## Si-Si bond cleavage in SiH₂(OH)-Si(SiH₃)₃ (a cluster model of silicon) by HF in aqueous solution, 3 further explicit waters, etchant at 1 mol/L, associative path
ωB97M-V/SMD//B3LYP-D4 results
remark: this method missed its lab check; in ωB97M-V/SMD it lies below a neighboring minimum, so is no barrier from that side
TS3 free energy referenced to the free reactants (H transfer, 25 °C): 36.5 kJ/mol

## Ge(OH)₂F-OSiH₃ + HF₂⁻ reaction (aqueous, Ge-O cleavage, SiGe oxide cluster model), 3 further explicit waters, etchant at 1 mol/L, associative path
ωB97M-V/SMD//B3LYP-D4 results
remark: this method missed its lab check; in ωB97M-V/SMD it lies below a neighboring minimum, so is no barrier from that side
TS3 free energy referenced to the free reactants (H transfer, 25 °C): -7.9 kJ/mol

## aqueous cleavage of the Hf-O bond of Hf(OH)3-OTi(OH)3 (a cluster model of doped or mixed HfO2) by HF with H3O⁺, 3 further explicit waters, etchant at 1 mol/L, its parts already together, a path on which the metal first binds the new group
LC-ωPBE-D3(BJ)/SMD//B3LYP-D4 results
remark: this method missed its lab check; no saddle was found, so a constrained structure stands in for it; includes the metal's uptake of water; the metal may hold too few waters; forms with a further bridge, which can be much lower, were left out
free energy of the third transition state (Hf-O bond breaking) with respect to the isolated reactants at 25 °C: -57.5 kJ/mol

## the aqueous cleavage of the Si-N bond of SiH-NH at a corner of the cage Si4(NH)6, whose other corners bear H (a cluster model of silicon nitride) by F⁻, 3 further explicit waters, etchant at 1 mol/L, associative path
LC-ωPBE-D3(BJ)/SMD//B3LYP-D4 results
remark: this method missed its lab check; in ωB97M-V/SMD it lies below a neighboring minimum, so is no barrier from that side
free energy of the third transition state (Si-N bond breaking) with respect to the isolated reactants at 25 °C: 36.1 kJ/mol

## reaction of the OH⁻ anion with Si(NH₂)₃–N(CH₃)SiH₃ (model compound for SiCN) that cleaves the Si–N linkage in water, 3 further explicit waters, etchant at 1 mol/L, associative path
ωB97M-V/C-PCM//B3LYP-D4 results
remark: this method missed its lab check; in ωB97M-V/SMD it lies below a neighboring minimum, so is no barrier from that side
TS3 free energy referenced to the free reactants (H transfer, 25 °C): 65.5 kJ/mol

## the aqueous cleavage of the Si-O bond of SiF3-OSi(OH)3 (a cluster model of SiO2) by HF, 3 further explicit waters, etchant at 1 mol/L, associative path
DLPNO-CCSD(T)/CBS//B3LYP-D4 plus ωB97M-V/SMD solvation results
remark: this method missed its lab check; in ωB97M-V/SMD it lies below a neighboring minimum, so is no barrier from that side
TS3 free energy referenced to the free reactants (H transfer, 25 °C): 15.3 kJ/mol

## the aqueous cleavage of the Si-O bond of Si(OH)3-OH by HF with HCl, 3 further explicit waters, etchant at 1 mol/L, its parts already together, associative path
r2SCAN-D4/SMD//B3LYP-D4 results
remark: this method missed its lab check
free energy of the third transition state (Si-O bond breaking) with respect to the isolated reactants at 25 °C: 17.3 kJ/mol
Gibbs free energy of the product complex relative to the separated reactants at 25 °C: -15.4 kJ/mol

## the aqueous cleavage of the Si-N bond of Si(NH2)3-N(SiH3)2 (a cluster model of silicon nitride) by water (helped by H3PO4), 3 further explicit waters, etchant at 1 mol/L, associative path
PBE0-D3(BJ)/SMD//B3LYP-D4 results
remark: this method missed its lab check; in ωB97M-V/SMD it lies below a neighboring minimum, so is no barrier from that side
TS3 free energy referenced to the free reactants (H transfer, 25 °C): -58.4 kJ/mol

## Si nitride Si-N bond cleavage by F⁻ (SiH(OH)₂-NHSiH₃ cluster, water as solvent), 3 further explicit waters, etchant at 1 mol/L, associative path
ωB97M-V/C-PCM//B3LYP-D4 results
remark: this method missed its lab check; in ωB97M-V/SMD it lies below a neighboring minimum, so is no barrier from that side
Gibbs energy ΔG at 25 °C of transition state 3 (silicon–nitrogen bond cleavage accompanied by hydrogen transfer) referenced to infinitely separated reactants: 42.0 kJ/mol

## W–O bond cleavage in WO₂(OH)-OWO₂OH (WO₃ cluster model) by two HF molecules in aqueous solution, 3 further explicit waters, etchant at 1 mol/L, its parts already together, a path on which the metal first binds the new group
PBE0-D3(BJ)/SMD//B3LYP-D4 results
remark: this method missed its lab check; no saddle was found, so a constrained structure stands in for it; includes the metal's uptake of water; the metal may hold too few waters; forms with a further bridge, which can be much lower, were left out
free energy of the third transition state (W-O bond breaking) with respect to the isolated reactants at 25 °C: 11.7 kJ/mol

## Si-N cleavage reaction in silicon nitride wet etching by aqueous H₂PO₄⁻ (model cluster Si(NH₂)₂(OH)-NHSiH₃), 3 further explicit waters, etchant at 1 mol/L, associative path
PBE0-D3(BJ)/SMD//B3LYP-D4 results
remark: this method missed its lab check; the vibrations don't confirm a saddle
free energy of the third transition state (Si-N bond breaking) with respect to the isolated reactants at 25 °C: -2.2 kJ/mol

## ethylenediamine-assisted hydrolysis of the Si–Si bond in the silicon cluster model Si(OH)₃-SiH₃ in aqueous solution, 3 further explicit waters, etchant at 1 mol/L, associative path
ωB97M-V/C-PCM//B3LYP-D4 results
remark: this method missed its lab check; a structure keeps a stray imaginary mode
TS3 free energy referenced to the free reactants (H transfer, 25 °C): 11.7 kJ/mol

## aqueous cleavage of the Hf-N bond of Hf(NH2)3-NHHf(NH2)3 (a cluster model of a nitrogen-rich nitride of Hf) by H2O2 (keeping its O-O bond), 3 further explicit waters, etchant at 1 mol/L, a path on which the metal first binds the new group
ωB97M-V/SMD//B3LYP-D4 results
remark: this method missed its lab check; in ωB97M-V/SMD it lies below a neighboring minimum, so is no barrier from that side; includes the metal's uptake of water; the metal may hold too few waters; forms with a further bridge, which can be much lower, were left out
free energy of the third transition state (Hf-N bond breaking) with respect to the isolated reactants at 25 °C: -438.4 kJ/mol

## wet-etch step in which HF in water breaks the Si-O bond of the SiO₂ cluster model Si(OH)F₂-OSi(OH)₃, 3 further explicit waters, etchant at 1 mol/L, associative path
r2SCAN-D4/SMD//B3LYP-D4 results
remark: this method missed its lab check; in ωB97M-V/SMD it lies below a neighboring minimum, so is no barrier from that side
free energy of the third transition state (Si-O bond breaking) with respect to the isolated reactants at 25 °C: 23.3 kJ/mol

## the aqueous cleavage of the Ge-O bond of GeF3-OSiH3 (a cluster model of SiGe's oxide) by HF2⁻, 3 further explicit waters, etchant at 1 mol/L, associative path
PBE0-D3(BJ)/SMD//B3LYP-D4 results
remark: this method missed its lab check; in ωB97M-V/SMD it lies below a neighboring minimum, so is no barrier from that side
TS3 free energy referenced to the free reactants (H transfer, 25 °C): -77.9 kJ/mol

## the aqueous cleavage of the Si-Si bond of Si(SiH3)2(OH)-SiH3 (a cluster model of silicon) by F⁻, 1 further explicit water, etchant at 1 mol/L, associative path
r2SCAN-D4/SMD//B3LYP-D4 results
remark: this method missed its lab check; in ωB97M-V/SMD it lies below a neighboring minimum, so is no barrier from that side; with so few waters the separated reactants lie too high, so the etchant seems too reactive
TS3 free energy referenced to the free reactants (H transfer, 25 °C): 2.2 kJ/mol

## the aqueous cleavage of the Sn-O bond of Sn(OH)3-OSi(OH)3 (a cluster model of a silicate of Sn) by H3PO4, 3 further explicit waters, etchant at 1 mol/L, a path on which the metal first binds the new group
r2SCAN-D4/SMD//B3LYP-D4 results
remark: this method missed its lab check; the vibrations don't confirm a saddle; includes the metal's uptake of water; the metal may hold too few waters; forms with a further bridge, which can be much lower, were left out
free energy of the third transition state (Sn-O bond breaking) with respect to the isolated reactants at 25 °C: -27.3 kJ/mol

## reaction Si(GeH₃)(OH)₂-GeH₃ + HF + HCl (aq, Si-Ge cleavage, SiGe cluster model), 3 further explicit waters, etchant at 1 mol/L, its parts already together, associative path
r2SCAN-D4/SMD//B3LYP-D4 results
remark: this method missed its lab check; in ωB97M-V/SMD it lies below a neighboring minimum, so is no barrier from that side
TS3 Gibbs energy vs. free reactants (2 H transfers, 25 °C): 42.7 kJ/mol

## wet-etch step in which H₂SO₄ in water breaks the Si-O bond of the SiO₂ cluster model Si(OH)₃-OSi(OH)₃, 3 further explicit waters, etchant at 1 mol/L, its parts already together, associative path
LC-ωPBE-D3(BJ)/SMD//B3LYP-D4 results
remark: this method missed its lab check; in ωB97M-V/SMD it lies below a neighboring minimum, so is no barrier from that side
free energy of the third transition state (Si-O bond breaking) with respect to the isolated reactants at 25 °C: 59.1 kJ/mol

## wet-etch step in which HF in water breaks the Ga-P bond of the GaP cluster model GaCl₂(H₂O)-PH₂, 3 further explicit waters, etchant at 1 mol/L, a path on which the metal first binds the new group
LC-ωPBE-D3(BJ)/SMD//B3LYP-D4 results
remark: this method missed its lab check; in ωB97M-V/SMD it lies below a neighboring minimum, so is no barrier from that side; includes the metal's uptake of water; the metal may hold too few waters
free energy of the third transition state (Ga-P bond breaking) with respect to the isolated reactants at 25 °C: -10.6 kJ/mol

## splitting of the silicon model compound SiH₂(SiH₃)-SiH₃ at the Si-Si bond by the F⁻ anion in water, 1 further explicit water, etchant at 1 mol/L, associative path
ωB97M-V/SMD//B3LYP-D4 results
remark: this method missed its lab check; no saddle was found, so a constrained structure stands in for it; with so few waters the separated reactants lie too high, so the etchant seems too reactive
free energy of the Si–O bond-forming transition state TS3 relative to the isolated reactants at 25 °C: 57.0 kJ/mol

## wet-etch step in which HF in water breaks the Ga-P bond of the GaP cluster model Ga(OH)₂(H₂O)-PH₂, 1 further explicit water, etchant at 1 mol/L, a path on which the metal first binds the new group
ωB97M-V/C-PCM//B3LYP-D4 results
remark: this method missed its lab check; in ωB97M-V/SMD it lies below a neighboring minimum, so is no barrier from that side; includes the metal's uptake of water; the metal may hold too few waters
free energy of the third transition state (Ga-P bond breaking) with respect to the isolated reactants at 25 °C: -19.3 kJ/mol

## wet-etch step in which aqueous HF₂⁻ and NH₄⁺ together break the Si-O bond of the SiO₂ model Si(OH)F₂-OSi(OH)₃, 3 further explicit waters, etchant at 1 mol/L, its parts already together, associative path
ωB97M-V/SMD//B3LYP-D4 results
remark: this method missed its lab check; in ωB97M-V/SMD it lies below a neighboring minimum, so is no barrier from that side
TS3 free energy referenced to the free reactants (H transfer, 25 °C): -6.8 kJ/mol

## aqueous Si(CH₂SiH₃)(OH)₂-CH₂SiH₃ + HF reaction (Si-C cleavage, SiC or SiCO cluster model), 3 further explicit waters, etchant at 1 mol/L, dissociative path
PBE0-D3(BJ)/SMD//B3LYP-D4 results
remark: this method missed its lab check; no saddle was found, so a constrained structure stands in for it
free-energy change from the separated reactants to the third transition state at 25 °C (formation of the Si-F bond and transfer of 3 H): 128.1 kJ/mol